crystal; symmetry; case; theory; remark; result
NbYO4; P2/c; V_Nb[0], calculated in a cell of 24 atoms; r²SCAN; -; "net μ_spin per cell 5 Bohr magnetons; largest atomic spin magnetic moment 0.883 Bohr magnetons"
CdHfAs2O8; I-4m2; Si substituting for As (site 1 of 2), 1 in 6; PBEsol; -; "net μ_spin per cell 1 Bohr magnetons; largest atomic spin magnetic moment 0.133 Bohr magnetons"
SnS2; Fd-3m; V_Sn[0], calculated in a cell of 48 atoms; PBE+D3; -; "net μ_spin per cell 2 Bohr magnetons; largest atomic spin magnetic moment 0.376 Bohr magnetons"
coloradoite (HgTe); -; Bi_Te, doped with 25% bismuth; WC; doubtful; "net μ_spin per cell 0.197 Bohr magnetons; largest atomic spin magnetic moment 0.028 Bohr magnetons"
2H-MoS2; -; Bi_Mo, 1 in every 8 substituted; PBE+D3(BJ); doubtful; "net μ_spin per cell 0.081 Bohr magnetons; largest atomic spin magnetic moment 0.018 Bohr magnetons"
SnGeO4; Cmmm; N_O (next to 1 Ge and 2 Sn), 1 in every 16 substituted; PBEsol+D3(BJ); -; "net μ_spin per cell 1 Bohr magnetons; largest atomic spin magnetic moment 0.702 Bohr magnetons"
Sc2AlN3; P-3m1; neutral Al vacancy, 24-atom cell; PBE; doubtful; "net μ_spin per cell 0.333 Bohr magnetons; largest atomic spin magnetic moment 0.039 Bohr magnetons"
Sn3S4Se2; P-3m1; I_Se, doped with 25% iodine; PBE+D3(BJ); doubtful; "net μ_spin per cell 0.278 Bohr magnetons; largest atomic spin magnetic moment 0.066 Bohr magnetons"
InScSi2O7; C2; V_Si[0], calculated in a cell of 33 atoms; PBE; -; "net μ_spin per cell 4 Bohr magnetons; largest atomic spin magnetic moment 0.830 Bohr magnetons"
Si2N2O; Cmc21; V_Si[0], calculated in a cell of 30 atoms; PBE+D3; -; "net μ_spin per cell 4 Bohr magnetons; largest atomic spin magnetic moment 0.867 Bohr magnetons"
GeC3; P-4m2; V_C[0] (next to 2 C), calculated in a cell of 32 atoms; optB88-vdW; doubtful: the moment doesn't fit the electron count, so bands are partly filled on this k-mesh; "net μ_spin per cell 0.772 Bohr magnetons; largest atomic spin magnetic moment 0.118 Bohr magnetons"
GaAl2In3N6; Cm; V_Al[0], calculated in a cell of 36 atoms; PBEsol; doubtful: the moment doesn't fit the electron count, so bands are partly filled on this k-mesh; "net μ_spin per cell 2.852 Bohr magnetons; largest atomic spin magnetic moment 0.468 Bohr magnetons"
spinel Al5CuS8; -; V_Al[0] (6-fold site), calculated in a cell of 28 atoms; PBE; doubtful; "net μ_spin per cell 0.083 Bohr magnetons; largest atomic spin magnetic moment 0.016 Bohr magnetons"
cubic ScN; -; V_Sc[0], calculated in a cell of 32 atoms; PBE; -; "net μ_spin per cell 1.016 Bohr magnetons; largest atomic spin magnetic moment 0.102 Bohr magnetons"
SiO2; P6322; neutral Cu interstitial, 36-atom cell; PBE+D3(BJ); -; "net μ_spin per cell 1 Bohr magnetons; largest atomic spin magnetic moment 0.422 Bohr magnetons"
ZnMgO2; P4/mmm; V_Zn[0], calculated in a cell of 32 atoms; LDA; doubtful: the moment doesn't fit the electron count, so bands are partly filled on this k-mesh; "net μ_spin per cell 0.503 Bohr magnetons; largest atomic spin magnetic moment 0.072 Bohr magnetons"
Ga6PAs3Sb2; P3m1; V_Ga[0] (site 2 of 6), calculated in a cell of 36 atoms; PBE; doubtful; "net μ_spin per cell 0.074 Bohr magnetons; largest atomic spin magnetic moment 0.011 Bohr magnetons"
MnLi2F4; Cmmm; V_F[0] (4-fold site), calculated in a cell of 28 atoms; PBEsol; -; "net μ_spin per cell 19 Bohr magnetons; largest atomic spin magnetic moment 4.543 Bohr magnetons"
ceria (CeO2); Fm-3m; neutral Ce vacancy, 24-atom cell; SCAN; -; "net μ_spin per cell 4 Bohr magnetons; largest atomic spin magnetic moment 0.409 Bohr magnetons"
α-InCuSe2; -; Cu_In[0], calculated in a cell of 32 atoms; r²SCAN; doubtful; "net μ_spin per cell 0.449 Bohr magnetons; largest atomic spin magnetic moment 0.050 Bohr magnetons"
Zn2SiO4; I-42d; V_Si[0], calculated in a cell of 28 atoms; r²SCAN; -; net μ_spin per cell 4 Bohr magnetons
SrS2; I4/mcm; Br substituting for S, 1 in 16; LDA; doubtful; "net μ_spin per cell 0.264 Bohr magnetons; largest atomic spin magnetic moment 0.162 Bohr magnetons"
AgSrN; P42/mmc; C substituting for N, 1 in 8; LDA; doubtful: the k-mesh, or the interpolation on it, may be too coarse; "net μ_spin per cell 0.323 Bohr magnetons; largest atomic spin magnetic moment 0.143 Bohr magnetons"
Mg2PCl; P-6m2; S_Cl, 1 in every 8 substituted; LDA; doubtful; "net μ_spin per cell 0.141 Bohr magnetons; largest atomic spin magnetic moment 0.017 Bohr magnetons"